* SrTaAsO6 (#149): BLYP computed band gap 2.7 eV
* Se (selenium) (#136), at 4 GPa: HSE06+D3(BJ) computed band gap 0.0 eV [experiment: Se (gray, helical chains, P3121) at ambient pressure: band gap = 1.84 eV]
* CTe2 (P-3m1): MS-PBEl computed band gap 0.0 eV
* BiInF6 (#147): DFT-HSE06 (remark: doubtful: it relaxed to a cell whose proportions differ from the given one's by over 8%) computed band gap 4.3 eV
* Sc2TaC2 (#15): DFT-PBEsol computed band gap 0.0 eV
* Rb3ScF6 (rubidium hexafluoroscandate) (#225): DFT-PBEsol computed band gap 6.2 eV
* Cu3In2Sn3 (#166), on the lattice of Ag3In2Sn3: HISS (remark: doubtful: it relaxed to a cell whose proportions differ from the given one's by over 8%) computed band gap 0.0 eV
* Ti4MoRh3 (#123): WC computed band gap 0.0 eV
* C7H4Cl2O (P21), -3% biaxial strain in the (001) plane: rVV10 computed band gap 2.4 eV
* CaLaCu2Si4 (Amm2): HSE12 computed band gap 0.0 eV
* ordered Mn2FeGe0.5Si0.5 (#115), -2.4% biaxial strain in the (001) plane: PBEsol+DMFT computed band gap 0.0 eV
* GeF4 (germanium(IV) fluoride) (#217): M06-2X computed band gap 12.3 eV
* Sr4Bi2O (#139): DFT-HSE06 computed band gap 1.5 eV
* ordered Sn0.4Ge0.6 (#160): DFT-PBEsol computed band gap 0.0 eV
* ordered Mg0.25Cd0.5Zn0.25Se (#111): DFT-r2SCAN computed band gap 1.7 eV
* Si3Te4 (#166): vdW-DF-cx computed band gap 0.0 eV
* MgNi2Al (Fm-3m): PBEsol+DMFT computed band gap 0.0 eV
* Mo2B (I4/mcm), on the lattice of Mn2B: vdW-DF-cx computed band gap 0.0 eV
* LaTlS2 (R-3m), on the lattice of LaTlSe2: optB88-vdW computed band gap 2.1 eV
* ordered Sr0.5Ca0.5O (#166), +2% biaxial strain in the (0001) plane, other dimensions held: DFT-HSE06 computed band gap 4.9 eV
* PdNiSi2 (#99): DFT-HSE06 computed band gap 0.0 eV
* LiCaCl3 (Cmc21), +1.12% shear strain between [001] and [010]: r²SCAN+D3(BJ) computed band gap 6.1 eV
* HfTi2Si3 (#5): HSE12s+SOC computed band gap 0.0 eV
* C20H28Br2O4 (#14): HSE06+D3(BJ) (remark: doubtful: the cell isn't fully relaxed) computed band gap 5.0 eV